Calculations on La₂Pd₂Pt₄Si (I4/mmm) with r²SCAN yield a computed band gap of 0.0 eV.
With r2SCAN+U, we obtain for Ag2GaCrO4 (P-3m1) a bulk over shear modulus of 3.33, a longitudinal sound speed of 5.69 km/s, a transverse sound speed of 2.63 km/s, a mean sound speed of 2.97 km/s, a Debye temperature of 386 K and a minimum lattice thermal conductivity of 1.2 W/(m K).
With r²SCAN, we obtain for K₂BaPbF₆ (P2₁/c) a nearest neighbours (Pb–F) of 2.43 Å, a nearest neighbours (Ba–F) of 2.55 Å and a nearest neighbours (K–F) of 2.64 Å.
Calculations on K2Sr2TeO6 (C2/m) with r2SCAN shifted to the HSE06 gap yield a refractive index at 589 nm (nearly perpendicular to the ab plane) of 1.68, a refractive index at 589 nm (at 8° from a) of 1.72 and a refractive index at 589 nm (along b) of 1.73.
Calculations on Sc₂RhCuAl₄ (Amm2) with r²SCAN yield a resistivity times mean free path along worst axis of 31.7 ×10⁻¹⁶ Ω m².
Calculations on Mg2ZnWO6 (R3) with r²SCAN yield a mean Bader basin volume (Mg) of 4.6 Å³, a mean Bader basin volume (Zn) of 9.8 Å³, a mean Bader basin volume (W) of 8.7 Å³ and a mean Bader basin volume (O) of 13.2 Å³.
Calculations on Hf₂Te₃ (R3̄) with r2SCAN+rVV10 yield a plasma frequency of 2.70 eV, a rms Fermi velocity of 4.59 ×10⁵ m/s, a resistivity times mean free path of 32.0 ×10⁻¹⁶ Ω m², a lowest plasma frequency of 0.78 eV, a highest plasma frequency of 3.26 eV and a resistivity times mean free path along best axis of 22.1 ×10⁻¹⁶ Ω m².
Calculations on Ti10Si3Sb3 (P-62m) with r²SCAN yield an interband ε2 (3 eV) of 9.6 and an interband ε2 (5 eV) of 11.
With r2SCAN+rVV10, we obtain for CoTe₂I (P1̄) a nearest neighbours (Co–Te) of 2.50 Å and a nearest neighbours (Co–I) of 2.59 Å.
Calculations on PtAg₃Au₁₂ (P4/mmm) with r²SCAN yield an electrons per atom (filled shells, Pt 5d) of 9.3, a band centre from the Fermi level (filled shells, Pt 5d) of -2.36 eV, an electrons per atom (filled shells, Ag 4d) of 9.9, a band centre from the Fermi level (filled shells, Ag 4d) of -4.56 eV, an electrons per atom (filled shells, Au 5d) of 9.8 and a band centre from the Fermi level (filled shells, Au 5d) of -4.27 eV.
With r2SCAN+rVV10, we obtain for ordered Rb₀.₅K₀.₅MgBi (P4mm) an electron effective mass of 0.11 electron masses.
Calculations on the 121Sb Mössbauer parameters of ordoñezite (ZnSb₂O₆) with r²SCAN yield an isomer shift against InSb (Sb) of 8.29 mm/s, a quadrupole coupling (Sb) of 1.88 mm/s, a field gradient Vzz (Sb) of -4.28 ×10²¹ V/m² and a field gradient's asymmetry (Sb) of 0.14.